When Ba2LuO3Br in P4/nmm is calculated with r2SCAN, the theoretical band gap E_g is 3.65 eV.
When BaSrMgSn in F-43m is calculated with r2SCAN, the theoretical band gap E_g is 0.00 eV.
We ran HSE06 on C13H16N4O7 in P-1 and found that its theoretical band gap E_g is 4.28 eV.
When K4Sm3BiS8 in R-3m is calculated with HSE06 (remark: 4f levels left out), the theoretical band gap E_g is 3.13 eV.